Computed values

At the r2SCAN meta-GGA level, a neutral N vacancy defect (Vac_{N}) (next to 1 In, 4 Sc and 1 Y) in tetragonal yttrium scandium indium nitride YSc2InN4 (I4/mmm) (32-atom cell) shows a calculated widest gap near the Fermi level of 0.521 eV and a calculated gap between filled and empty levels of 0.000 eV.

According to r2SCAN meta-GGA, a neutral Ge-on-Pb antisite (Ge_{Pb}) (site 2 of 3) in trigonal Pb3GeSi3C5 (P3m1) (36-atom cell, from the pure elements) (remark: doubtful: it includes the strain energy of another functional's geometry) has a formation energy of -2.30 eV.

According to SevenNet-l3i5 (machine-learned potential), monoclinic NbW2Mo2 intermetallic (Cm) has a shear modulus (Hill average) of 60.70 GPa, a Young's modulus (Hill average) of 168.9 GPa, a Poisson's ratio (Hill average) of 0.391, a longitudinal speed of sound in a polycrystal of 5.071 km/s, a transverse speed of sound in a polycrystal of 2.144 km/s and an elastic Debye temperature of 284.0 K.

According to DFT (PBEsol), a Zn substitutional on Al (Zn_{Al}) (10-fold site) in alpha-La3Al11 (4.55% Zn) has a density of states within about 0.4 eV of the Fermi level of 0.334 states/eV per atom.